Calculations on ordered SnTe₀.₅Se₀.₅ (P2₁/m) with r2SCAN+rVV10 yield a computed energy band gap of 0.8 eV.

With DFT-HSE06, we obtain for Na₂Ca(O₂)₂ (Immm) a computed energy band gap of 3.9 eV.